- tetragonal CuAlS2(110) covered by cubic CuCl(110): r²SCAN+rVV10 with dielectric-dependent hybrid r²SCAN band edges (remark: this method missed its lab check) valence band offset Ev(film) − Ev(substrate) -0.32 eV, conduction band offset Ec(film) − Ec(substrate) -0.71 eV
- P-1 Te3SeO8(001) on P-4m2 AlInAs2(100) [zincblende (110)]: r²SCAN+rVV10 with HSE06 band edges valence band offset Ev(film) − Ev(substrate) -1.84 eV, conduction band offset Ec(film) − Ec(substrate) 0.68 eV
- orthorhombic perovskite BaTiO3(100) covered by monoclinic Y2Si2O7(110): r²SCAN+rVV10 with HSE06 band edges valence band offset Ev(film) − Ev(substrate) -0.75 eV, conduction band offset Ec(film) − Ec(substrate) 2.35 eV
- F-43m CuBr(110) on I-42d CuAlSe2(110): r²SCAN+rVV10 with HSE06 band edges (remark: this method missed its lab check) valence band offset Ev(film) − Ev(substrate) -0.03 eV, conduction band offset Ec(film) − Ec(substrate) -0.15 eV
- trigonal Tm2O2S(0001) covered by rhombohedral Al2O3(0001): r²SCAN+rVV10 with HSE06 band edges (remark: 4f levels left out) valence band offset Ev(film) − Ev(substrate) -2.69 eV, conduction band offset Ec(film) − Ec(substrate) 1.38 eV
- orthorhombic Tl2BeF4(001) covered by β-Li3Sb(110): r²SCAN+rVV10 with HSE06 band edges valence band offset Ev(film) − Ev(substrate) 4.40 eV, conduction band offset Ec(film) − Ec(substrate) 0.36 eV
- P42/mnm GeO2(100) on I41/a NbO2(100): r²SCAN+rVV10 with HSE06 band edges valence band offset Ev(film) − Ev(substrate) -2.87 eV, conduction band offset Ec(film) − Ec(substrate) -0.64 eV
- tetragonal Ga2AsP(100) [zincblende (110)] covered by cubic AlP(110), lattice match 3: r²SCAN+rVV10 with dielectric-dependent hybrid r²SCAN band edges (remark: this method missed its lab check) valence band offset Ev(film) − Ev(substrate) -1.03 eV, conduction band offset Ec(film) − Ec(substrate) -0.33 eV
- I-42d CuAlSe2(103) on I-42d AgAlS2(103), fit 2: r²SCAN+rVV10 (remark: not checked against measurements) valence band offset Ev(film) − Ev(substrate) 1.18 eV, conduction band offset Ec(film) − Ec(substrate) 0.18 eV
- tetragonal InGaAs2(112) [zincblende (110)] covered by orthorhombic SiS2(010): r²SCAN+rVV10 with HSE06 band edges valence band offset Ev(film) − Ev(substrate) -2.00 eV, conduction band offset Ec(film) − Ec(substrate) 1.32 eV
- chalcopyrite AgAlTe2(110) covered by cubic GaSb(110), lattice match 3: r²SCAN+rVV10 (remark: this method missed its lab check) valence band offset Ev(film) − Ev(substrate) 0.72 eV, conduction band offset Ec(film) − Ec(substrate) -0.57 eV
- P2/c ScNbO4(010) on P42/mcm AgTaF6(001): r²SCAN+rVV10 with HSE06 band edges valence band offset Ev(film) − Ev(substrate) 0.84 eV, conduction band offset Ec(film) − Ec(substrate) 0.78 eV
- chalcopyrite MgGeP2(110) covered by tetragonal AgAlSe2(110): r²SCAN+rVV10 (remark: not checked against measurements) valence band offset Ev(film) − Ev(substrate) -0.16 eV, conduction band offset Ec(film) − Ec(substrate) -0.07 eV
- tetragonal Nd2O2Te(103) covered by cubic CdS(110): r²SCAN+rVV10 with HSE06 band edges (remark: 4f levels left out) valence band offset Ev(film) − Ev(substrate) -1.43 eV, conduction band offset Ec(film) − Ec(substrate) -1.49 eV
- monoclinic InTaO4(110) covered by cubic PbSe(110): r²SCAN+rVV10 with HSE06 band edges valence band offset Ev(film) − Ev(substrate) 3.34 eV
- tetragonal InGaP2(001) [zincblende (100)] covered by tetragonal ZnSnP2(100), lattice match 2: HSE (remark: not checked against measurements) valence band offset Ev(film) − Ev(substrate) 0.08 eV, conduction band offset Ec(film) − Ec(substrate) 0.00 eV